[r2SCAN+rVV10] β-Si3N4(10-10) terminated by 4.5 NH2 and 4.5 NH per nm², after substitution of 1.5 NH2 per nm² by Cl, 1.32 nm^2 surface supercell: vacuum-referenced VBM of the slab's upper half = -5.31 eV, LUMO level of the upper half of the slab relative to vacuum = -0.92 eV
[HSE06 on r2SCAN geometries] amorphous GaZnO_x (Ga/Zn = 5/1), O atom (bonded to 3 Ga; to 3 Ga and 1 Zn without the defect; 2.61 Å from the defect) at an O vacancy holding two H (charge +2; as one H on metal and a hydroxyl; the missing O was bonded to 3 Ga; nearest metals Ga at 1.6 Å, Ga at 2.6 Å, Ga at 3.0 Å, Ga at 3.3 Å and Ga at 3.3 Å) (remark: such values missed their lab check; a learned potential made the glass): ¹⁷O quadrupole coupling constant (C_Q) = 5.98 MHz
[PBEsol ΔSCF on r2SCAN+rVV10 geometries] bare TiN (100) substrate, surface Ti atom (bonded to H and 5 N; 0.1 Å below the adsorbate-free surface's top heavy atom; one of 2 alike) beside intact adsorbed SiH3(NMe2), surface coverage 0.86 nm⁻² (remark: its lab check passed, but had no case like this; its calibration, in a metal, may not carry over): Ti 2p3/2 core-level binding energy relative to EF (calibrated against one experimental peak) = 454.79 eV
[optB88-vdW//rev-vdW-DF2] SiH3CH3* → SiH2CH3* + H* over Si-terminated NiSi2(111) in the presence of 7.8 CO per nm², cell cross-section 1.15 nm^2 (remark: the same calculation in rev-vdW-DF2 missed its lab check on clean surfaces' barriers; the layer has a lower arrangement that the search missed; the surface itself rearranges; the layer is metastable; it binds differently on the clean surface): ETS(covered) − ETS(clean), both relative to the gas phase = -0.44 eV
[RPBE] Br segregant at the coincidence interface between Cu(111) and β-Si3N4(0001), solute coverage 1 atom per 0.50 nm², 9:1 coincidence cell, 0° rotation, Si3N4 strained -0.3% and -0.3% (remark: not checked against measurements; an idealized interface, with no sites tried inside the Si3N4): minimum segregation energy over all sites, relative to a substitutional site in bulk Cu (negative if bound) = -1.33 eV
[optB88-vdW//rev-vdW-DF2] CH3CH2I adsorbed on Ru(0001) precovered with 2,4-dimethylpentadienyl at 1.3 per nm², 1.59 nm² cell, dmpd: 2,4-dimethylpentadienyl (remark: the same calculation in rev-vdW-DF2 missed its lab check on clean surfaces; the clean surface's cell may differ in width): change in adsorbate binding energy from the clean surface (positive = weakened, negative = strengthened) = 0.10 eV
[r2SCAN+rVV10] N2O on the bare (0001) facet of hexagonal La2O3, not dissociated, surface concentration 0.83E14 cm-2: shortest O(adsorbate)-La(surface) bond length = 2.98 angstrom, largest change in d(N–O) from the free to the adsorbed molecule = 0.003 angstrom, largest change in d(N–N) from the free to the adsorbed molecule = -0.002 angstrom
[RPBE on rescaled r2SCAN geometries] molybdenum monophosphide (P-6m2), one Cl atom captured by the Mo monovacancy, Cl coordination: 2 Mo + 6 P (remark: not checked against measurements): Eb of interstitial Cl to the vacancy (no ZPE, Eb > 0 for attraction) = 3.46 eV, trapping energy of interstitial chlorine at the vacancy (positive if trapping is favourable, including r2SCAN zero-point energy) = 3.48 eV